Q: What does harmonic transition-state theory on RPBE//rev-vdW-DF2 give for O2* → 2 O* on Cp-precovered Ru(0001) (1.9 Cp/nm²) (lateral cell area: 1.59 nm²) (remark: any barrier to entering the layer is left out; the saddle is mainly another motion than the bond's breaking)?
A: The log10(reaction probability per collision from the gas) at 300 °C, site blocking by the layer ignored is 0.0.

Task: estimate the CCSD(T)//ωB97X-D3(BJ) result for the gas-phase dissociative electron attachment e⁻ + Nb(NH2) → Nb⁻ + NH2 (remark: not checked against measurements; an atom's spin-orbit lowering may be too small).
Answer: thermodynamic threshold energy at 0 K 3.06 eV

Q: What does HSE06-D3//r2SCAN+rVV10 give for SF6 on amorphous Al2O3 with 7.2 OH/nm² (non-dissociative adsorption, θ = 0.90 nm⁻²) (remark: not checked against measurements; one small patch, and a learned potential made the glass; the surface is metastable, as it has a lower form; a bond of the surface opens)?
A: The E_ads (negative for stable adsorption) is -0.39 eV.

Task: estimate the ωB97M-V//ωB97X-D3(BJ) result for the gas-phase dissociative electron attachment e⁻ + SeMe → Se + CH3⁻ (remark: not checked against measurements).
Answer: thermodynamic threshold energy at 0 K 2.64 eV

Q: What does RPBE//rev-vdW-DF2 give for the reaction Co(tmeda)Cl2* + Si* → Co(tmeda)Cl* + SiCl* on Co/Si-terminated CoSi(100) (tmeda: tetramethylethylenediamine) (remark: this method puts whole depositions too far uphill)?
A: The energy of reaction with all species adsorbed separately is 0.10 eV.

Q: What does ωB97M-V//ωB97X-D3(BJ) give for gaseous LuMe3 (name: trimethyllutetium)?
A: The C 2p contribution to the orbital from which the electron is removed in vertical ionisation is 79 %, the C 2s contribution to the orbital from which the electron is removed in vertical ionisation is 6 %, the Lu 5d contribution to the orbital from which the electron is removed in vertical ionisation is 5 %, the contribution from outside the free atoms' occupied shells to the orbital emptied by vertical ionisation is 5 % and the root-mean-square radius of the orbital emptied on vertical ionisation is 2.0 Å.

Task: estimate the LDA on r2SCAN+rVV10 geometries result for an unsupported 6-cation-layer ZrO2 (110) slab cleaved from the tetragonal P42/nmc phase (reference cell for hkl: 3.6 × 3.6 × 5.2 Å, adsorbate loading per face: 2 H2O per 26 Å²) (remark: not checked against measurements; sensitive to the arrangement of H).
Answer: magnitude of the vacuum-level offset between the two faces 0.01 eV

Q: What does r2SCAN+rVV10 give for polar orthorhombic (Pca21) Hf0.5Zr0.5O2 ((001) film at -3% biaxial strain, one quasi-random Hf16Zr16O64 cell, uniform polarization reversal through the tetragonal structure)?
A: The cell volume per cation at the saddle point is 32.16 Å^3 and the calculated band gap (at the transition state) is 4.76 eV.

Task: estimate the LC-ωPBE result for a Si dangling bond (backed by two Si and one O) near the interface of SiO2 on Si(001) (1.2 Å into the Si from interface 1, total charge 0, reaction: Si• + HF → Si-F + H) (remark: one path at one site in one model; the released atom ends up bonded, not free; not checked against measurements).
Answer: energy of the initial state with respect to the neutral dangling bond plus free HF -0.19 eV, transition-state energy relative to the isolated neutral dangling bond and gas-phase HF 0.95 eV, final-state energy on the reaction path, measured from the unreacted neutral dangling bond and isolated HF -1.19 eV and ΔE_rxn (separated reactants → separated products) -0.40 eV

Task: estimate the r2SCAN molecular dynamics result for a recoil event initiated on the carbon sublattice of silicon carbide [F-43m] (E_PKA = 18.8 eV, one run, T = 0 K, 184 atoms, CN = 4 (Si), initial velocity ≈3° off [100] and 52° off the PKA→bonded neighbor vector, impact parameter b = 0.2 Å to C 4.3 Å ahead).
Answer: PKA displacement at t = 271.61 fs 3.51 Å

Q: What does r²SCAN give for a Si_Hf-H_i pair in hafnon (hafnium silicate) (charge +1, C1 symmetry, local vibrational mode: the highest of 3, mainly a stretch of O-H) (remark: rough, as the stretch pulls hard on its neighbours)?
A: The harmonic frequency shift on replacing the defect's hydrogen with deuterium is -846.0 cm⁻¹, the ν(H)/ν(D) (harmonic, H → D at the defect) is 1.370 and the ¹⁶O → ¹⁸O isotope shift of the harmonic frequency for an O atom 1.00 Å from the defect H atom is -10.7 cm⁻¹.

Q: What does harmonic transition-state theory on RPBE//rev-vdW-DF2 give for fluorine loss from adsorbed SiH2F (SiH2F* → SiH2* + F*) on the Mo/Si-terminated (110) slab of tetragonal MoSi2?
A: The log10 of the rate constant of the forward reaction in s⁻¹ at 200 °C is 4.1, the log10 of the rate constant of the forward reaction in s⁻¹ at 300 °C is 5.7, the log10 of the rate constant of the forward reaction in s⁻¹ at 400 °C is 6.9 and the log10 kb (s⁻¹ per site, unit coverages) at 300 °C is 7.1.

Q: What does transition-state theory on optB88-vdW//r2SCAN+rVV10 give for the reaction O-H* + MoO2Cl2 → O-MoO2Cl* + HCl at a full inhibitor layer of aniline (bound by aniline + OH* → C6H6N* + H2O; 4.2 per nm²), less one molecule per cell, on amorphous HfO2 with 6.7 OH per nm² (1.19 nm² cell, gas at 10 Pa) (remark: not checked against measurements; a higher saddle may lie on the way; one patch of a glass that a learned potential made; with estimated vibrations)?
A: The log₁₀ of the net reaction rate per surface site (s⁻¹) at 250 °C, side reactions ignored is -0.1, the log₁₀ of the net reaction rate per surface site (s⁻¹) at 400 °C, side reactions ignored is -0.3 and the log₁₀ of the net reaction rate per surface site (s⁻¹) at 550 °C, side reactions ignored is -0.5.

Q: What does HSE give for a B_Se center in AsGeSe [Pnna]?
A: The nearest-neighbour B–Se distance, charge state -3 is 2.11 Å and the displacement of B from the lattice site in charge state -3 is 0.80 Å.

Task: estimate the r²SCAN result for an O atom (bonded to 1 In and 2 Ga; 2.90 Å from the defect) at an O vacancy holding two H (charge 0; as two H on metals; the missing O was bonded to 1 In and 2 Ga; nearest metals Ga at 1.9 Å, In at 2.4 Å, In at 3.1 Å, Ga at 3.3 Å and Ga at 3.4 Å) in a-In-Ga-O (cation ratio In:Ga = 1:2) (remark: not checked against measurements; a learned potential made the glass; includes a lasting rearrangement of the glass; with the core hole its sign may differ).
Answer: initial-state O 1s core-level shift (CLS) from the mean O binding energy in the defect-free film 0.00 eV and change in the atom's initial-state O 1s binding energy on introducing the defect 0.21 eV

Q: What does r2SCAN+rVV10 with HSE06 band edges + a polaron self-interaction correction give for a Zr_Cd center in wurtzite cadmium sulfide (remark: such peaks were too low in GaN)?
A: The PL band maximum ħω_max for radiative capture of a VBM hole in charge state +1 is 1.40 eV.